Simulation summary

According to scalar-relativistic r2SCAN, the krypton–hafnium neutral-atom pair in isolation (lowest electronic state found) has an E_HOMO at R = 0.8 Å of -3.93 eV, an E_HOMO at R = 0.9 Å of -4.14 eV, an E_HOMO at R = 1 Å of -4.34 eV, an E_HOMO at R = 1.1 Å of -4.07 eV, an E_HOMO at R = 1.2 Å of -4.15 eV and an E_HOMO at R = 1.3 Å of -3.75 eV. At the PBE0-D3(BJ)//ωB97X-D3(BJ) level, the gas-phase dissociation B(OMe)2 → B(OMe) + OCH3 (remark: not checked against measurements) shows a BDE(0 K) of 3.72 eV.